Computed values

- In₄Ru [#229]: r²SCAN interband part of Im ε(ω) at a photon energy of 0.5 eV 43, interband part of Im ε(ω) at a photon energy of 0.75 eV 11, interband part of Im ε(ω) at a photon energy of 1 eV 3.5, interband part of Im ε(ω) at a photon energy of 1.25 eV 2.0, interband part of Im ε(ω) at a photon energy of 1.5 eV 2.2, interband part of Im ε(ω) at a photon energy of 2 eV 21
- GaRuNb [#194]: r²SCAN interband part of Im ε(ω) at a photon energy of 3 eV 15, interband part of Im ε(ω) at a photon energy of 5 eV 12
- SrCa2Pd [Cmcm]: r²SCAN interband part of Im ε(ω) at a photon energy of 0.5 eV 74, interband part of Im ε(ω) at a photon energy of 0.75 eV 50, interband part of Im ε(ω) at a photon energy of 1 eV 31, interband part of Im ε(ω) at a photon energy of 1.25 eV 21, interband part of Im ε(ω) at a photon energy of 1.5 eV 13, interband part of Im ε(ω) at a photon energy of 2 eV 6.2
- GaAu₂Na₆ [#166]: r²SCAN interband part of Im ε(ω) at a photon energy of 0.5 eV 55, interband part of Im ε(ω) at a photon energy of 0.75 eV 39, interband part of Im ε(ω) at a photon energy of 1 eV 22, interband part of Im ε(ω) at a photon energy of 1.25 eV 17, interband part of Im ε(ω) at a photon energy of 1.5 eV 10, interband part of Im ε(ω) at a photon energy of 2 eV 6.4
- PdIrLa₂ [#11]: r²SCAN interband part of Im ε(ω) at a photon energy of 0.5 eV 26, interband part of Im ε(ω) at a photon energy of 0.75 eV 20, interband part of Im ε(ω) at a photon energy of 1 eV 19, interband part of Im ε(ω) at a photon energy of 1.25 eV 19, interband part of Im ε(ω) at a photon energy of 1.5 eV 18, interband part of Im ε(ω) at a photon energy of 2 eV 21
- Zn₅Cu₄Rh [#123]: r²SCAN interband part of Im ε(ω) at a photon energy of 0.5 eV 93, interband part of Im ε(ω) at a photon energy of 0.75 eV 59, interband part of Im ε(ω) at a photon energy of 1 eV 34, interband part of Im ε(ω) at a photon energy of 1.25 eV 20, interband part of Im ε(ω) at a photon energy of 1.5 eV 15, interband part of Im ε(ω) at a photon energy of 2 eV 8.5
- AuAgZr₄N₂ [#38]: r²SCAN interband part of Im ε(ω) at a photon energy of 3 eV 11, interband part of Im ε(ω) at a photon energy of 5 eV 8.7
- NiCu2Al6 [Immm]: r²SCAN interband part of Im ε(ω) at a photon energy of 0.5 eV 44, interband part of Im ε(ω) at a photon energy of 0.75 eV 18, interband part of Im ε(ω) at a photon energy of 1 eV 7.4, interband part of Im ε(ω) at a photon energy of 1.25 eV 4.6, interband part of Im ε(ω) at a photon energy of 1.5 eV 3.0, interband part of Im ε(ω) at a photon energy of 2 eV 2.4
- Y4BiSe3 [Cmmm]: r2SCAN+rVV10 interband part of Im ε(ω) at a photon energy of 3 eV 6.7, interband part of Im ε(ω) at a photon energy of 5 eV 7.7
- ScNiCuIn [F-43m]: r²SCAN interband part of Im ε(ω) at a photon energy of 0.5 eV 71, interband part of Im ε(ω) at a photon energy of 0.75 eV 24, interband part of Im ε(ω) at a photon energy of 1 eV 28, interband part of Im ε(ω) at a photon energy of 1.25 eV 30, interband part of Im ε(ω) at a photon energy of 1.5 eV 19, interband part of Im ε(ω) at a photon energy of 2 eV 12
- Mg4RhPdGe2 [P-6m2]: r²SCAN interband part of Im ε(ω) at a photon energy of 0.5 eV 15, interband part of Im ε(ω) at a photon energy of 0.75 eV 25, interband part of Im ε(ω) at a photon energy of 1 eV 17, interband part of Im ε(ω) at a photon energy of 1.25 eV 14, interband part of Im ε(ω) at a photon energy of 1.5 eV 14, interband part of Im ε(ω) at a photon energy of 2 eV 19
- MnYbO₄ [#141]: r2SCAN+U interband part of Im ε(ω) at a photon energy of 0.5 eV 6.9, interband part of Im ε(ω) at a photon energy of 0.75 eV 2.1, interband part of Im ε(ω) at a photon energy of 1 eV 1.3, interband part of Im ε(ω) at a photon energy of 1.25 eV 1.2, interband part of Im ε(ω) at a photon energy of 1.5 eV 0.22, interband part of Im ε(ω) at a photon energy of 2 eV 0.64